First-principles data

Q: What does HSE06 give for Zn₂Mg₂SSe₃ in P3m1, No. 156?
A: The formation energy is -1.16 eV per atom.

Q: What does mBEEF give for Y₃In₃Si in Imm2, No. 44 (remark: doubtful: it includes the strain energy of another functional's geometry)?
A: The formation energy is -0.56 eV per atom.

Q: What does rev-vdW-DF2 give for ZnCN₂ (zinc carbodiimide) in R-3m, No. 166?
A: The formation energy is -0.05 eV per atom.

Task: estimate the r2SCAN result for Cd₂Sn₂HgTe₅ in P-1, No. 2 (P-1 order with 44% unlike pairs).
Answer: formation energy -0.29 eV per atom

Q: What does r2SCAN give for Sc₂FeAl₄Ga₂ in I4/mmm, No. 139?
A: The formation energy is -0.44 eV per atom.

Task: estimate the HSE06 result for B₆As₅Sb in Pm, No. 6.
Answer: formation energy -0.02 eV per atom

Task: estimate the PET-MAD-S 1.6+D3(BJ) (machine-learned potential) result for ZrPt₂Se₆ in C2/m, No. 12.
Answer: formation energy -0.80 eV per atom

Task: estimate the SevenNet-0 (machine-learned potential) result for TlHF₂ in R-3m, No. 166.
Answer: formation energy -1.75 eV per atom

Task: estimate the r²SCAN+D3(BJ) result for C6H8N2Se2 in P21/c.
Answer: formation energy -0.04 eV per atom

Q: What does HSE06 give for TeSe₃O in P1, No. 1 (remark: doubtful: it includes the strain energy of another functional's geometry)?
A: The formation energy is -0.15 eV per atom.

Task: estimate the BEEF-vdW result for La₄AgPdSn₈ in Cm, No. 8 (remark: doubtful: it includes the strain energy of another functional's geometry).
Answer: formation energy -0.61 eV per atom

Task: estimate the HSE06 result for YNiCu in Pmma, No. 51.
Answer: formation energy -0.31 eV per atom

Q: What does HSE06 give for Mg₅S₂SeTe₂ in Cm, No. 8?
A: The formation energy is -1.28 eV per atom.

Task: estimate the PBEsol result for In4AlP4As in R3m.
Answer: formation energy -0.25 eV per atom

Q: What does HSE06 give for MgZn₃S₂Se₂ in Cmm2, No. 35 (remark: doubtful: it includes the strain energy of another functional's geometry)?
A: The formation energy is -1.03 eV per atom.

Q: What does PET-OMat-S (machine-learned potential) give for Li₂MnSiSe₄ in I-4, No. 82?
A: The formation energy is -0.79 eV per atom.

Task: estimate the r²SCAN+SOC result for Sr2PtLi in R3m (remark: doubtful: it includes the strain energy of another functional's geometry).
Answer: formation energy -0.50 eV per atom

Task: estimate the MACE-MPA-0 (machine-learned potential) result for Sn₅Ge₂Pb₃ in R3m, No. 160.
Answer: formation energy 0.17 eV per atom

Task: estimate the r2SCAN result for VCrRh₁₀ in Imm2, No. 44 (remark: doubtful: it includes the strain energy of another functional's geometry).
Answer: formation energy -0.13 eV per atom

Q: What does r2SCAN give for Sc₄SiGeS₂ in P2/m, No. 10?
A: The formation energy is -1.48 eV per atom.

Task: estimate the PBEsol result for KLaZrSnO₆ in P-42₁m, No. 113.
Answer: formation energy -2.76 eV per atom

Q: What does PBEsol give for ilmenite-type CuVO₃ in R-3, No. 148?
A: The formation energy is -1.81 eV per atom.

Q: What does SOGGA give for NiRhTe in F-43m, No. 216?
A: The formation energy is -0.01 eV per atom.

Task: estimate the vdW-DF-cx result for Hf3Zr5Zn2 in Amm2 (remark: doubtful: it includes the strain energy of another functional's geometry).
Answer: formation energy -0.08 eV per atom